Relaxed structures from a DFT study of Pt on Zn's site in MgZnO2 (Pmc21)

They can include metastable forms and reference structures, such as a clean host or a free molecule. Learned potentials proposed many of the starting structures, and made any amorphous part.

A periodic cell (Mg40O80PtZn39, charge -1, atomic moments summing to 0.9 μB), relaxed in r2SCAN:
160
Lattice="13.0582 0 0 6.5291 5.614 -10.3053 6.5291 11.228 5.1527" pbc="T T T"
Mg 9.803 4.487 -7.769
Zn 11.433 7.557 -7.761
Mg 9.825 10.248 -7.766
Mg 19.493 10.314 -7.799
Mg 6.517 4.635 -7.723
Mg 13.035 4.664 -7.721
Mg 16.321 4.66 -7.725
Zn 14.679 7.497 -7.739
Zn 17.948 7.477 -7.719
Mg 13.1 10.318 -7.739
Mg 16.306 10.284 -7.748
Pt 8.84 7.643 -7.574
O 13.061 6.55 -7.15
O 17.912 9.384 -7.153
O 21.131 9.573 -7.211
O 6.338 6.422 -7.106
O 16.272 6.529 -7.136
O 11.508 9.448 -7.119
O 14.697 9.383 -7.143
O 22.864 12.142 -7.145
O 13.075 12.18 -7.127
O 16.317 12.155 -7.139
O 19.558 12.172 -7.144
O 10.117 6.183 -6.988
Zn 8.159 3.74 -5.155
Zn 11.413 3.73 -5.16
Zn 4.908 3.75 -5.164
Zn 14.688 3.752 -5.153
Mg 6.536 6.568 -5.211
Mg 13.046 6.579 -5.182
Mg 16.328 6.576 -5.173
Zn 8.154 9.319 -5.234
Zn 17.959 9.349 -5.17
Zn 11.419 9.357 -5.154
Zn 14.685 9.356 -5.153
Mg 13.057 12.175 -5.156
Mg 16.321 12.171 -5.166
Mg 19.59 12.16 -5.175
Mg 22.847 12.159 -5.175
Zn 14.68 14.972 -5.154
Zn 17.961 14.962 -5.16
Mg 9.807 6.517 -5.081
Zn 21.218 14.96 -5.149
Zn 24.479 14.96 -5.139
O 13.045 4.703 -4.57
O 16.328 4.701 -4.563
O 14.687 7.474 -4.574
O 17.957 7.478 -4.558
O 9.77 10.293 -4.56
O 16.324 10.305 -4.551
O 19.594 10.293 -4.559
O 11.418 13.065 -4.574
O 14.694 13.079 -4.57
O 17.957 13.068 -4.583
O 21.218 13.071 -4.578
O 13.053 15.906 -4.555
O 16.326 15.912 -4.573
O 19.587 15.912 -4.552
O 22.847 15.917 -4.551
O 9.788 4.642 -4.494
O 6.537 4.691 -4.543
O 8.162 7.462 -4.533
O 11.429 7.483 -4.541
O 13.062 10.311 -4.534
Zn 4.896 1.872 -2.555
Zn 8.165 1.866 -2.579
Zn 11.439 1.861 -2.554
Mg 6.529 4.665 -2.582
Mg 13.051 4.669 -2.591
Mg 16.323 4.669 -2.588
Zn 8.15 7.485 -2.563
Zn 11.419 7.493 -2.569
Zn 14.69 7.476 -2.592
Zn 17.963 7.481 -2.587
Mg 16.326 10.248 -2.582
Mg 19.599 10.246 -2.593
Mg 9.775 10.264 -2.59
Mg 13.053 10.254 -2.571
Zn 14.675 13.043 -2.577
Zn 17.978 13.015 -2.593
Zn 11.409 13.06 -2.581
Zn 21.216 13.095 -2.583
Zn 14.685 1.886 -2.531
Mg 9.788 4.638 -2.542
O 8.148 3.744 -1.984
O 11.431 3.75 -1.994
O 4.897 3.764 -2.002
O 14.686 3.787 -2.006
O 6.525 6.53 -1.959
O 9.791 6.525 -1.975
O 13.053 6.543 -1.986
O 16.325 6.544 -1.983
O 8.162 9.36 -1.962
O 11.409 9.375 -1.984
O 14.69 9.357 -1.989
O 17.964 9.364 -1.982
O 9.774 12.126 -1.963
O 13.043 12.117 -1.965
O 16.323 12.112 -1.972
O 19.612 12.104 -1.965
O 11.401 14.925 -1.999
O 14.672 14.913 -1.99
O 17.988 14.87 -1.995
O 21.209 14.973 -1.993
Mg 6.549 0.941 -0.013
Mg 9.793 0.951 0.001
Zn 8.156 3.747 -0.001
Zn 11.42 3.745 -0.009
Zn 4.903 3.755 -0.009
Zn 14.687 3.802 0.005
Mg 6.531 6.584 0.001
Mg 9.789 6.584 -0.006
Mg 13.051 6.608 -0.023
Mg 16.331 6.6 -0.013
Zn 8.163 9.38 0.024
Zn 11.41 9.385 0.003
Zn 14.696 9.365 -0.001
Zn 17.97 9.371 0.007
Mg 9.786 12.199 0.011
Mg 13.052 12.183 0.006
Mg 16.327 12.178 0.004
Mg 19.596 12.184 0.007
Mg 3.261 0.992 0.061
Mg 13.065 0.98 0.104
O 1.628 1.947 0.55
O 4.947 1.873 0.543
O 8.165 1.868 0.571
O 11.396 1.881 0.58
O 3.289 4.74 0.563
O 6.539 4.718 0.6
O 9.785 4.715 0.587
O 13.024 4.747 0.551
O 8.163 7.491 0.587
O 11.414 7.5 0.574
O 14.69 7.484 0.579
O 17.964 7.492 0.59
O 9.791 10.332 0.63
O 13.059 10.307 0.599
O 16.327 10.305 0.608
O 19.589 10.322 0.637
O 11.425 13.09 0.598
O 14.691 13.075 0.585
O 17.96 13.071 0.603
O 21.215 13.099 0.612
Zn 4.897 7.491 2.58
Zn 8.167 7.513 2.575
Zn 11.41 7.507 2.565
Zn 14.692 7.455 2.57
Mg 6.525 10.299 2.614
Mg 9.793 10.308 2.605
Mg 13.065 10.262 2.569
Mg 16.321 10.265 2.582
O 14.691 9.349 3.16
O 8.164 9.385 3.164
O 11.423 9.381 3.157
O 17.954 9.371 3.173
O 13.065 12.131 3.165
O 16.322 12.136 3.178
O 9.793 12.167 3.217
O 19.591 12.157 3.243

A periodic cell (Mg40O80PtZn39, charge +1, atomic moments summing to 0.9 μB), relaxed in r2SCAN with forces of up to 0.11 eV/Å left:
160
Lattice="13.0582 0 0 6.5291 5.614 -10.3053 6.5291 11.228 5.1527" pbc="T T T"
Mg 9.813 4.435 -7.795
Mg 19.425 10.366 -7.787
Mg 6.546 4.608 -7.739
Mg 13.059 4.631 -7.701
Mg 16.331 4.655 -7.7
Zn 11.475 7.463 -7.739
Zn 14.685 7.467 -7.705
Zn 17.9 7.515 -7.73
Mg 9.761 10.315 -7.739
Mg 13.009 10.253 -7.704
Mg 16.251 10.267 -7.717
Pt 8.405 7.584 -7.388
O 9.96 6.244 -7.182
O 6.441 6.497 -7.199
O 21.055 9.591 -7.179
O 13.066 6.507 -7.094
O 16.316 6.527 -7.095
O 11.358 9.339 -7.131
O 14.639 9.352 -7.121
O 17.885 9.384 -7.127
O 13.041 12.137 -7.135
O 16.291 12.146 -7.139
O 19.542 12.194 -7.112
O 22.838 12.166 -7.105
O 8.287 7.529 -5.3
Mg 9.922 6.449 -5.198
Mg 6.535 6.567 -5.231
Zn 8.136 9.513 -5.15
Mg 13.048 12.174 -5.154
Mg 16.311 12.174 -5.156
Zn 14.679 14.936 -5.182
Zn 17.979 14.947 -5.158
Zn 4.91 3.749 -5.127
Zn 8.163 3.717 -5.143
Zn 11.446 3.701 -5.119
Zn 14.702 3.741 -5.123
Mg 13.094 6.553 -5.123
Mg 16.347 6.568 -5.125
Zn 11.411 9.349 -5.14
Zn 14.678 9.357 -5.134
Zn 17.936 9.366 -5.144
Mg 19.573 12.199 -5.144
Mg 22.856 12.211 -5.136
Zn 21.226 14.971 -5.125
Zn 24.488 14.978 -5.128
O 6.559 4.731 -4.552
O 11.446 7.461 -4.563
O 18.004 7.479 -4.562
O 14.68 13.066 -4.559
O 16.319 15.868 -4.589
O 9.798 4.646 -4.514
O 13.065 4.682 -4.517
O 16.335 4.697 -4.518
O 14.715 7.476 -4.549
O 9.791 10.329 -4.533
O 13.037 10.303 -4.542
O 16.31 10.308 -4.532
O 19.556 10.327 -4.511
O 11.434 13.094 -4.546
O 17.937 13.074 -4.548
O 21.211 13.083 -4.543
O 13.082 15.914 -4.548
O 19.585 15.912 -4.522
O 22.857 15.921 -4.519
Zn 8.163 1.861 -2.552
Mg 6.529 4.648 -2.583
Mg 9.787 4.621 -2.556
Zn 11.441 7.489 -2.577
Zn 14.696 7.489 -2.565
Zn 17.944 7.494 -2.575
Mg 9.803 10.291 -2.56
Mg 13.048 10.259 -2.564
Mg 16.317 10.261 -2.556
Zn 14.676 13.037 -2.569
Zn 17.974 13.032 -2.559
Zn 11.432 13.096 -2.556
Zn 21.227 13.1 -2.554
Zn 11.456 1.846 -2.513
Zn 4.894 1.866 -2.539
Zn 14.697 1.875 -2.535
Mg 13.062 4.648 -2.541
Mg 16.317 4.653 -2.544
Mg 19.572 10.275 -2.548
Zn 8.17 7.489 -2.161
O 8.147 3.749 -1.965
O 11.424 3.746 -1.977
O 4.901 3.759 -1.978
O 6.53 6.528 -1.964
O 9.799 6.514 -1.97
O 13.059 6.534 -1.978
O 16.331 6.535 -1.966
O 8.164 9.379 -1.979
O 11.411 9.356 -1.975
O 14.682 9.363 -1.974
O 17.955 9.36 -1.962
O 14.681 14.917 -1.976
O 17.991 14.898 -1.955
O 11.435 14.975 -1.963
O 21.231 14.975 -1.957
O 14.692 3.75 -1.918
O 9.798 12.149 -1.947
O 13.044 12.121 -1.95
O 16.323 12.126 -1.945
O 19.613 12.127 -1.935
Mg 6.546 0.937 0.011
Mg 9.804 0.947 0.019
Zn 4.888 3.74 0.004
Zn 8.133 3.723 0.024
Zn 11.396 3.738 -0.003
Mg 6.487 6.542 0.045
Mg 9.819 6.541 0.038
Mg 13.058 6.595 -0.014
Mg 16.316 6.589 0.005
Zn 11.422 9.365 0.021
Zn 14.689 9.362 0.017
Zn 17.954 9.37 0.034
Mg 9.805 12.202 0.024
Mg 13.056 12.176 0.024
Mg 16.328 12.177 0.033
Mg 19.599 12.19 0.031
Mg 3.293 0.93 0.081
Zn 14.685 3.775 0.069
Zn 8.162 9.41 0.076
Mg 13.112 0.985 0.151
O 8.156 7.472 0.521
O 8.169 1.847 0.613
O 4.926 1.859 0.599
O 11.429 1.871 0.601
O 3.273 4.719 0.608
O 6.512 4.683 0.633
O 9.769 4.683 0.62
O 13.018 4.719 0.569
O 11.423 7.478 0.593
O 14.684 7.477 0.602
O 17.944 7.484 0.607
O 9.8 10.331 0.637
O 13.054 10.304 0.619
O 16.318 10.304 0.629
O 11.436 13.099 0.622
O 14.689 13.076 0.612
O 17.966 13.06 0.645
O 21.229 13.089 0.634
O 19.583 10.325 0.653
O 1.731 1.914 0.833
Zn 4.88 7.504 2.597
Zn 8.135 7.477 2.556
Zn 11.388 7.513 2.585
Zn 14.668 7.494 2.592
Mg 9.791 10.297 2.619
Mg 13.061 10.273 2.588
Mg 16.316 10.273 2.601
Mg 19.58 10.307 2.64
O 8.154 9.352 3.137
O 11.422 9.382 3.168
O 14.686 9.371 3.191
O 17.952 9.378 3.189
O 13.058 12.141 3.197
O 16.326 12.144 3.204
O 9.788 12.16 3.256
O 19.626 12.166 3.307

A periodic cell (Mg40O80PtZn39, atomic moments summing to 1.8 μB), relaxed in r2SCAN:
160
Lattice="13.0582 0 0 6.5291 5.614 -10.3053 6.5291 11.228 5.1527" pbc="T T T"
Mg 19.517 10.296 -7.755
Mg 9.837 4.531 -7.738
Mg 13.068 4.647 -7.715
Mg 6.561 4.683 -7.729
Mg 16.336 4.663 -7.725
Zn 11.519 7.504 -7.735
Zn 14.719 7.495 -7.73
Zn 17.942 7.52 -7.74
Mg 9.763 10.261 -7.738
Mg 13.04 10.286 -7.718
Mg 16.287 10.292 -7.738
Pt 8.544 7.324 -7.616
O 6.492 6.573 -7.152
O 21.134 9.438 -7.165
O 13.114 6.525 -7.12
O 16.336 6.536 -7.124
O 11.409 9.369 -7.13
O 14.67 9.376 -7.138
O 17.906 9.392 -7.139
O 22.839 12.137 -7.125
O 13.044 12.155 -7.119
O 16.302 12.157 -7.125
O 19.563 12.16 -7.127
O 10.15 6.283 -6.94
Zn 4.907 3.756 -5.159
Mg 6.552 6.592 -5.174
Mg 16.336 6.574 -5.154
Zn 8.146 9.349 -5.179
Mg 16.314 12.185 -5.151
Mg 19.585 12.175 -5.155
Mg 22.847 12.179 -5.152
Zn 14.683 14.977 -5.151
Zn 17.959 14.966 -5.15
Zn 8.163 3.737 -5.13
Zn 11.428 3.728 -5.138
Zn 14.693 3.749 -5.147
Mg 13.073 6.568 -5.149
Zn 11.416 9.359 -5.137
Zn 14.68 9.358 -5.145
Zn 17.941 9.364 -5.149
Mg 13.052 12.189 -5.146
Zn 21.216 14.966 -5.14
Zn 24.479 14.97 -5.14
Mg 9.851 6.523 -5.003
O 6.537 4.718 -4.561
O 16.33 4.701 -4.552
O 8.192 7.47 -4.552
O 14.704 7.477 -4.562
O 17.971 7.479 -4.568
O 9.776 10.303 -4.554
O 11.418 13.087 -4.556
O 14.685 13.095 -4.555
O 17.951 13.081 -4.565
O 21.215 13.082 -4.56
O 9.798 4.643 -4.485
O 13.057 4.698 -4.549
O 11.466 7.491 -4.518
O 13.051 10.316 -4.544
O 16.31 10.314 -4.542
O 19.582 10.302 -4.546
O 13.054 15.927 -4.547
O 16.324 15.921 -4.545
O 19.583 15.92 -4.538
O 22.847 15.924 -4.545
Zn 4.893 1.871 -2.565
Zn 8.156 1.862 -2.564
Zn 11.429 1.861 -2.563
Zn 14.684 1.877 -2.553
Mg 6.523 4.665 -2.586
Mg 13.052 4.662 -2.576
Mg 16.318 4.662 -2.579
Zn 8.154 7.489 -2.557
Zn 14.689 7.486 -2.576
Zn 17.953 7.485 -2.581
Mg 9.787 10.277 -2.578
Mg 13.052 10.273 -2.57
Mg 16.319 10.263 -2.57
Mg 19.59 10.257 -2.575
Zn 17.977 13.041 -2.574
Zn 11.432 13.106 -2.564
Zn 14.688 13.078 -2.563
Zn 21.227 13.095 -2.567
Mg 9.787 4.631 -2.528
Zn 11.441 7.495 -2.535
O 8.14 3.745 -1.978
O 11.431 3.744 -1.98
O 4.894 3.759 -1.992
O 14.686 3.767 -1.99
O 6.526 6.532 -1.969
O 9.795 6.526 -1.981
O 13.066 6.532 -1.963
O 16.324 6.535 -1.976
O 8.164 9.365 -1.976
O 11.417 9.38 -1.975
O 14.683 9.366 -1.982
O 17.954 9.364 -1.982
O 9.802 12.147 -1.965
O 13.055 12.142 -1.963
O 16.323 12.133 -1.963
O 19.611 12.119 -1.962
O 18.003 14.903 -1.974
O 11.45 14.995 -1.994
O 14.698 14.962 -1.971
O 21.238 14.977 -1.984
Mg 6.523 0.946 0.002
Mg 3.241 0.967 0.024
Mg 9.777 0.951 -0.001
Mg 13.028 0.963 0.025
Zn 8.14 3.747 0.008
Zn 4.886 3.752 -0.004
Zn 11.413 3.751 0
Zn 14.665 3.796 0.006
Mg 6.52 6.572 0.003
Mg 9.785 6.581 -0.002
Mg 13.051 6.593 0.003
Mg 16.32 6.582 -0.003
Zn 8.161 9.366 0.014
Zn 11.413 9.376 0.014
Zn 14.688 9.361 0.009
Zn 17.958 9.361 0.009
Mg 9.792 12.196 0.009
Mg 13.053 12.184 0.008
Mg 16.323 12.179 0.012
Mg 19.594 12.181 0.009
O 1.587 1.917 0.538
O 4.894 1.863 0.594
O 8.15 1.863 0.586
O 11.395 1.873 0.581
O 3.26 4.71 0.597
O 6.512 4.702 0.617
O 9.774 4.706 0.592
O 13.024 4.728 0.59
O 8.152 7.479 0.588
O 11.413 7.49 0.586
O 14.688 7.48 0.592
O 17.951 7.479 0.593
O 9.786 10.326 0.62
O 13.055 10.312 0.61
O 16.321 10.306 0.611
O 19.586 10.31 0.618
O 11.427 13.102 0.595
O 14.687 13.08 0.598
O 17.959 13.071 0.602
O 21.218 13.096 0.603
Zn 4.877 7.487 2.582
Zn 8.142 7.495 2.579
Zn 11.405 7.495 2.579
Zn 14.677 7.478 2.581
Mg 6.521 10.278 2.59
Mg 9.787 10.287 2.592
Mg 13.054 10.268 2.581
Mg 16.316 10.267 2.583
O 8.156 9.374 3.168
O 11.417 9.374 3.168
O 14.684 9.362 3.173
O 17.948 9.367 3.174
O 13.05 12.139 3.184
O 16.317 12.14 3.181
O 19.585 12.144 3.2
O 9.789 12.156 3.203

A periodic cell (Mg16O32PtZn15, atomic moments summing to 1.8 μB), relaxed in r2SCAN:
64
Lattice="-6.5291 5.614 5.1527 -6.5291 5.614 -5.1527 -6.5291 -5.614 5.1527" pbc="T T T"
Mg -6.554 4.614 -2.569
Mg -9.787 4.667 -2.569
O -8.192 3.704 -1.986
O -4.913 3.709 -1.984
O -9.839 6.531 -1.974
Zn -11.413 3.808 -0.052
Mg -9.763 0.936 -0.047
Mg -6.522 0.938 -0.014
Mg -3.27 0.943 -0.005
Zn -8.153 3.746 -0.008
Zn -4.915 3.732 0.003
Mg -9.785 6.585 -0.013
Zn -11.439 9.346 0.004
Mg -13.085 0.932 0.054
O -11.415 1.881 0.469
O -8.15 1.848 0.562
O -4.903 1.845 0.574
O -13.061 4.688 0.59
O -9.787 4.711 0.581
O -6.53 4.682 0.632
O -11.427 7.464 0.593
O -13.064 10.283 0.611
Zn -8.116 1.904 2.541
Mg -9.753 4.663 2.55
Mg -9.8 -1.056 2.564
Mg -6.548 -0.952 2.582
Zn -14.703 1.846 2.584
Zn -4.907 1.86 2.562
Pt -11.057 2.049 2.551
Mg -13.128 4.675 2.553
Mg -6.515 4.667 2.596
Zn -11.427 7.44 2.579
Zn -14.7 7.469 2.569
O -4.904 -1.863 3.129
O -16.331 6.5 3.144
O -8.154 -1.893 3.17
O -13.252 0.788 3.216
O -6.529 0.915 3.177
O -14.71 3.74 3.175
O -4.908 3.732 3.177
O -8.137 3.761 3.179
O -11.455 3.937 3.224
O -13.077 6.523 3.172
O -9.782 6.523 3.178
O -9.637 0.77 3.258
Mg -13.076 0.936 5.12
Mg -6.531 0.956 5.142
Zn -8.172 -1.886 5.15
Mg -9.794 0.914 5.229
Zn -14.695 3.733 5.159
Zn -11.44 3.745 5.231
Zn -8.17 3.735 5.16
O -8.182 -3.755 5.74
O -11.436 1.847 5.74
O -8.164 1.849 5.739
O -9.803 -0.958 5.777
O -14.691 1.865 5.766
O -16.334 4.696 5.756
O -13.076 4.693 5.768
O -9.795 4.687 5.764
Mg -9.813 -0.997 7.738
Zn -14.669 1.841 7.746
Zn -11.441 1.856 7.743
O -13.047 0.909 8.379

A periodic cell (Mg16O32PtZn15, charge -2), relaxed in r2SCAN with forces of up to 0.21 eV/Å left:
64
Lattice="-6.5291 5.614 5.1527 -6.5291 5.614 -5.1527 -6.5291 -5.614 5.1527" pbc="T T T"
Mg -6.556 4.661 -2.57
O -4.932 3.693 -2.031
O -8.21 3.76 -2.004
O -9.857 6.587 -2.008
Mg -9.8 6.61 -0.05
Mg -6.537 0.943 -0.04
Mg -13.092 0.968 0.049
Mg -9.799 0.977 0.039
Mg -3.284 0.962 -0.049
Zn -11.429 3.801 0.047
Zn -8.166 3.762 -0.018
Zn -4.897 3.759 -0.048
Zn -11.475 9.389 -0.038
O -11.45 1.905 0.167
O -4.913 1.871 0.532
O -13.121 4.759 0.529
O -11.454 7.49 0.539
O -8.137 1.878 0.558
O -6.515 4.711 0.556
O -9.769 4.762 0.573
O -13.078 10.307 0.616
Mg -9.81 -1.104 2.495
Zn -4.938 1.897 2.523
Mg -13.188 4.744 2.483
Mg -6.459 4.734 2.513
Zn -11.462 7.424 2.532
Zn -14.748 7.521 2.548
Mg -6.562 -0.91 2.562
Mg -3.281 -0.899 2.56
Zn -14.696 1.876 2.557
Zn -8.236 1.971 2.567
Mg -9.752 4.665 2.554
Pt -10.754 2.279 3.014
O -8.15 -1.912 3.12
O -6.564 0.982 3.122
O -14.73 3.767 3.135
O -4.893 3.769 3.135
O -8.033 3.88 3.145
O -13.124 6.586 3.147
O -9.794 6.564 3.137
O -4.915 -1.735 3.164
O -9.586 0.6 3.241
O -13.266 0.829 3.206
O -11.544 4.165 3.155
O -16.281 6.512 3.198
Zn -8.205 -1.842 5.097
Mg -13.038 0.996 5.102
Mg -6.576 1.005 5.079
Zn -11.406 3.662 5.138
Zn -14.669 3.761 5.116
Zn -8.197 3.771 5.1
Mg -9.86 0.998 5.173
O -8.214 -3.716 5.713
O -14.702 1.886 5.71
O -8.185 1.895 5.724
O -16.337 4.672 5.699
O -13.06 4.698 5.745
O -9.804 4.729 5.749
O -9.823 -0.912 5.766
O -11.487 1.834 5.976
Mg -9.811 -0.932 7.724
Zn -14.661 1.833 7.691
Zn -11.439 1.923 7.986
O -13.109 0.908 8.37

A periodic cell (Mg40O80PtZn39, charge -2), relaxed in r2SCAN:
160
Lattice="13.0582 0 0 6.5291 5.614 -10.3053 6.5291 11.228 5.1527" pbc="T T T"
Mg 9.789 4.492 -7.778
Mg 19.49 10.334 -7.789
Mg 6.512 4.639 -7.722
Mg 13.032 4.677 -7.692
Mg 16.319 4.664 -7.694
Zn 14.667 7.5 -7.725
Zn 17.963 7.478 -7.715
Zn 11.386 7.58 -7.718
Mg 9.862 10.273 -7.739
Mg 13.143 10.334 -7.742
Mg 16.328 10.276 -7.724
Pt 8.867 7.87 -7.315
O 10.04 6.209 -7.078
O 6.309 6.4 -7.068
O 16.27 6.542 -7.133
O 13.045 6.565 -7.137
O 14.72 9.385 -7.13
O 17.931 9.379 -7.133
O 11.569 9.493 -7.11
O 21.138 9.756 -7.134
O 16.326 12.149 -7.116
O 13.091 12.19 -7.113
O 19.555 12.191 -7.122
O 22.88 12.171 -7.117
Zn 4.913 3.761 -5.161
Zn 8.162 3.759 -5.154
Zn 11.395 3.758 -5.16
Mg 6.533 6.568 -5.182
Mg 9.758 6.586 -5.159
Mg 13.031 6.587 -5.171
Mg 16.33 6.581 -5.172
Zn 8.206 9.259 -5.186
Zn 11.397 9.355 -5.163
Mg 9.783 12.148 -5.151
Mg 19.612 12.134 -5.156
Zn 14.686 3.732 -5.1
Zn 14.684 9.359 -5.145
Zn 17.993 9.355 -5.148
Mg 13.051 12.165 -5.142
Mg 16.334 12.168 -5.142
Zn 17.982 14.945 -5.132
Zn 14.676 14.968 -5.148
Zn 21.22 14.955 -5.128
Zn 24.468 14.954 -5.126
O 13.035 4.714 -4.567
O 16.333 4.712 -4.558
O 14.683 7.472 -4.572
O 11.415 13.062 -4.555
O 14.694 13.07 -4.567
O 17.978 13.051 -4.556
O 13.045 15.894 -4.55
O 16.331 15.878 -4.583
O 6.535 4.686 -4.523
O 9.78 4.693 -4.518
O 11.414 7.482 -4.536
O 17.949 7.483 -4.544
O 9.791 10.305 -4.493
O 13.065 10.305 -4.521
O 16.332 10.298 -4.542
O 19.616 10.28 -4.514
O 21.222 13.072 -4.541
O 19.596 15.916 -4.525
O 22.843 15.917 -4.525
O 8.114 7.417 -4.401
Zn 4.913 1.882 -2.551
Zn 8.164 1.877 -2.573
Zn 11.408 1.877 -2.565
Mg 6.534 4.674 -2.563
Mg 9.787 4.673 -2.563
Mg 13.048 4.679 -2.586
Mg 16.332 4.68 -2.578
Zn 11.403 7.492 -2.571
Zn 14.686 7.476 -2.59
Zn 17.969 7.49 -2.576
Mg 13.05 10.245 -2.564
Mg 16.328 10.247 -2.576
Mg 19.612 10.252 -2.553
Zn 14.671 13.042 -2.576
Zn 17.99 13.021 -2.561
Zn 11.401 13.053 -2.561
Zn 8.15 7.469 -2.476
Mg 9.782 10.268 -2.537
Zn 21.22 13.099 -2.544
Zn 14.686 1.891 -2.332
O 4.906 3.771 -1.987
O 8.162 3.757 -1.979
O 11.416 3.765 -1.997
O 14.69 3.842 -2.008
O 13.047 6.557 -1.982
O 16.326 6.56 -1.976
O 11.418 9.368 -1.953
O 14.692 9.359 -1.977
O 17.963 9.372 -1.967
O 13.045 12.109 -1.957
O 16.319 12.113 -1.971
O 11.402 14.921 -1.996
O 14.661 14.908 -1.992
O 17.976 14.886 -1.995
O 21.204 14.981 -1.96
O 6.501 6.526 -1.912
O 9.805 6.525 -1.917
O 8.168 9.361 -1.918
O 9.773 12.132 -1.906
O 19.615 12.112 -1.913
Mg 6.537 0.948 0.014
Mg 9.785 0.949 0.019
Mg 13.033 0.949 0.035
Zn 8.17 3.746 0.004
Zn 11.429 3.742 -0.009
Zn 4.903 3.752 0.008
Mg 6.524 6.587 0.036
Mg 9.802 6.574 0.035
Mg 13.059 6.596 -0.02
Mg 16.329 6.598 -0.008
Zn 11.424 9.374 0.027
Zn 14.694 9.363 0.012
Zn 17.96 9.374 0.016
Mg 13.054 12.188 0.013
Mg 16.321 12.184 0.002
Mg 3.274 0.964 0.058
O 1.614 1.875 0.127
Zn 14.711 3.766 0.06
Zn 8.168 9.384 0.055
Mg 9.78 12.209 0.081
Mg 19.602 12.203 0.073
O 4.936 1.877 0.574
O 8.161 1.868 0.584
O 11.395 1.876 0.586
O 6.556 4.716 0.603
O 9.795 4.704 0.617
O 13.029 4.738 0.563
O 3.302 4.75 0.585
O 8.169 7.484 0.608
O 11.43 7.49 0.602
O 14.691 7.485 0.593
O 17.955 7.499 0.607
O 9.805 10.319 0.647
O 13.067 10.315 0.623
O 16.32 10.316 0.623
O 19.582 10.313 0.636
O 11.44 13.103 0.603
O 14.692 13.087 0.588
O 17.938 13.096 0.591
O 21.217 13.104 0.702
Zn 4.907 7.492 2.597
Zn 8.183 7.509 2.593
Zn 11.416 7.509 2.589
Zn 14.699 7.45 2.587
Mg 6.517 10.274 2.604
Mg 9.806 10.291 2.62
Mg 13.069 10.271 2.594
Mg 16.318 10.269 2.596
O 8.164 9.382 3.168
O 11.437 9.375 3.183
O 14.692 9.351 3.181
O 17.946 9.368 3.187
O 9.859 12.136 3.192
O 13.081 12.139 3.191
O 16.305 12.139 3.196
O 19.515 12.121 3.177

A periodic cell (Mg16O32PtZn15, charge -2), relaxed in r2SCAN with forces of up to 0.31 eV/Å left:
64
Lattice="-6.5291 5.614 5.1527 -6.5291 5.614 -5.1527 -6.5291 -5.614 5.1527" pbc="T T T"
Mg -9.794 4.72 -2.558
Mg -6.506 4.695 -2.569
O -4.896 3.711 -1.987
O -8.173 3.804 -1.972
O -9.87 6.59 -1.965
Mg -6.491 0.927 -0.026
Mg -3.283 0.942 -0.029
Mg -9.786 0.98 0.026
Zn -8.134 3.797 0.009
Zn -4.884 3.761 0.002
Zn -11.447 3.891 0.009
Mg -9.793 6.62 -0.004
Zn -11.457 9.363 0.033
Mg -13.116 0.967 0.06
O -11.532 2.001 0.299
O -8.074 1.898 0.46
O -4.892 1.863 0.571
O -6.498 4.727 0.632
O -13.13 4.766 0.569
O -9.777 4.757 0.591
O -11.46 7.466 0.584
O -13.083 10.308 0.607
Pt -10.808 1.521 2.213
Mg -9.837 -0.893 2.521
Zn -8.33 1.873 2.509
Mg -13.083 4.672 2.545
Mg -6.584 -0.898 2.608
Zn -14.715 1.887 2.566
Zn -4.964 1.884 2.559
Mg -9.812 4.614 2.567
Mg -6.546 4.679 2.594
Zn -11.433 7.443 2.578
Mg -16.352 4.638 2.721
Zn -14.687 7.539 2.689
O -8.203 -1.862 3.147
O -4.922 -1.757 3.164
O -13.293 0.843 3.241
O -6.608 0.987 3.157
O -4.95 3.747 3.2
O -14.688 3.763 3.171
O -8.154 3.764 3.178
O -13.08 6.543 3.171
O -9.783 6.528 3.159
O -16.353 6.554 3.173
O -11.468 4.032 3.269
O -9.586 0.7 3.651
Zn -8.233 -1.83 5.137
Mg -13.034 0.986 5.124
Mg -6.608 1.021 5.129
Zn -11.428 3.738 5.143
Zn -14.62 3.724 5.151
Zn -8.193 3.743 5.155
Mg -9.821 0.953 5.496
O -16.287 4.624 5.633
O -8.223 -3.72 5.723
O -14.681 1.862 5.761
O -13.067 4.715 5.812
O -9.783 4.72 5.792
O -9.826 -0.975 5.926
O -11.477 1.91 5.879
O -8.162 1.922 5.867
Zn -14.7 1.874 7.735
Zn -11.502 1.94 7.872
O -13.106 0.912 8.383
